Computed values

optB86b-vdW on r²SCAN geometries run on TiAlN2 in I41/amd, interstitial Ir, an ordered alloy (remark: not checked against measurements) finished: solution energy of Ir relative to bulk Ir = 9.16 eV
optB86b-vdW on r²SCAN geometries run on dititanium nitride in P4₂/mnm, bismuth-on-nitrogen substitution (Bi_N), chemical-potential range limited by precipitation of the pure elements or by vacancies forming spontaneously, without other compounds as competing phases (remark: not checked against measurements) finished: heat of solution of bulk bismuth at the Ti-rich limit = 6.57 eV, heat of solution of bulk bismuth at the N-rich limit = 10.92 eV
r²SCAN run on trimolybdenum silicide in Pm3̄n, hafnium-on-silicon substitution (Hf_Si), chemical-potential range limited by precipitation of the pure elements or by vacancies forming spontaneously, without other compounds as competing phases (remark: not checked against measurements) finished: heat of solution of bulk hafnium at the Mo-rich limit = 0.92 eV, heat of solution of bulk hafnium at the Si-rich limit = 2.24 eV
optB86b-vdW on r²SCAN geometries run on Ta4N3 in I4/mmm, interstitial Nb, vacancy-ordered rock-salt structure (remark: not checked against measurements) finished: solution energy of Nb relative to bulk Nb = 8.57 eV